Simulation summary

[r2SCAN] TlCuZrS3 in Cmcm: pressure derivative of the band gap = 3.1 meV/GPa, computed band gap volume deformation potential = -0.14 eV, computed direct-gap volume deformation potential a_V = -0.10 eV, B = 43.2 GPa
[r2SCAN] TiMn6Al5 in No. 71: mean atoms-in-molecules (AIM) basin volume for Ti = 10.8 Å^3, mean atoms-in-molecules (AIM) basin volume for Mn = 16.2 Å^3, mean atoms-in-molecules (AIM) basin volume for Al = 12.6 Å^3
[r2SCAN] Sr2Pt3CuSb4 in No. 115: color coordinate L* = 69, CIE 1976 a* coordinate = 8, b* (CIELAB color) = 1, CIELAB chroma C* = 8
[r2SCAN] BaPb3Br4F4 in No. 99: m_h* (ab plane) = 2.0 m0, c-axis hole mass m_h,c = 4.8 m0
[r2SCAN+rVV10] Cs2TlI5 in I4mm: DOS effective mass m_d* of the conduction band = 0.31 m0, effective conduction band density of states (300 K) = 4.3e+18 per cm³, CB1–CB2 separation = 3.04 eV, effective mass (holes) = 1.2 m0, hole density-of-states effective mass = 4.2 m0, effective valence band density of states (300 K) = 2.2e+20 per cm³
[r2SCAN] Ba2ZnIn3Sn4 in P-4m2: 400–700 nm absorption cross section per volume of a sphere in water in the small-particle limit = 12 μm²/μm³, 700–1350 nm absorption cross section per volume of a sphere in water in the small-particle limit = 4.5 μm²/μm³
[r2SCAN] La4Pt3Ga16 in No. 123: ħω_p (intraband, unscreened) = 3.12 eV, smallest principal value of unscreened ħω_p = 1.97 eV, position of the lowest plasmon resonance = 13.83 eV, −ε_1/ε_2 at 633 nm = 0.07, total solar absorptance of an opaque surface = 39 %, VLT (10 nm film) = 16 %
[r2SCAN] CoPt5P in No. 123: relative change in magnetic moment per unit volumetric strain, (dM/M)/(dV/V) = 0.24, B = 235 GPa